A Zn atom (bonded to 3 O; to 4 O without the defect; 2.58 Å from the defect) at an O vacancy holding two H (charge 0; as two H on metals; the missing O was bonded to 1 In, 1 Ga and 1 Zn; nearest metals Zn at 2.6 Å, In at 2.6 Å, Ga at 2.7 Å, Zn at 2.9 Å and Zn at 3.2 Å) in low-density a-InGaZnO4 model with ρ = 5.53 g·cm⁻³ was studied in DFT-r2SCAN (remark: such values missed their lab check; a learned potential made the glass), where its quadrupole coupling C_Q of ⁶⁷Zn equals 46.4 MHz and its field-gradient asymmetry η equals 0.77.